| Compound | Space group | System | Theory | Remark | Result |
|---|---|---|---|---|---|
| AuMoV₂ | P4/mmm | - | TPSS | - | volume 15 A^3/atom |
| Hg4S3Te | Amm2 | - | HSE | - | volume 28 A^3/atom |
| CsK2LiCl4 | Cmmm | - | HSE | - | maximum zone-centre phonon frequency ω_max of the modelled cell 220.3 1/cm |
| Zn2Ge2P3Sb | C2 | -2.4% uniaxial strain along [010] | DD-r2SCANH | - | calculated E_g (direct) 1.345 eV |
| Al₂NiPt | P4/mmm | +0.8% strain applied along the [001] axis | GAM | - | lowest zone-center optical phonon frequency (negative if imaginary) 126.6 1/cm |
| CNi₃ | R3̄c | - | r²SCAN | - | volume 10 A^3/atom |
| MgS₆V₂ | C2/m | +3% biaxial (001) strain at constant perpendicular cell length | r²SCAN | doubtful | direction-averaged optical dielectric constant 8.676; n_∞ (orientational average) 2.946 |
| C₂Eu | I4/mmm | +3% biaxial (001) strain at constant perpendicular cell length | PET-OMat-S (machine-learned potential) | - | E_strain 13.13 meV/atom; average in-plane stress (tensile positive) 3.868 GPa |
| GeK₂MgSe₄ | I4̄2m | +3.6% isotropic strain within the (110) plane | GGA-PBEsol | without LO-TO splitting | highest Γ-point phonon frequency 286 1/cm |
| Ag₃Al₅ | P6̄m2 | - | PET-OMat-S (machine-learned potential) | - | ΔH_f 0.0 eV per atom |
| GaMn₂W | Fm3̄m | - | MACE-MPA-0 (machine-learned potential) | without LO-TO splitting | highest Γ-point phonon frequency 274 1/cm |
| GeIn₂S₄Sn | P2/m | - | GGA-PBEsol | - | calculated density 5.287 g/cm³; mean nearest-neighbour distance 2.743 Å; cell parameter a 6.819 Å; cell parameter along the b axis 3.911 Å; cell parameter along the c axis 6.833 Å; angle β between the conventional lattice vectors a and c 108.9 ° |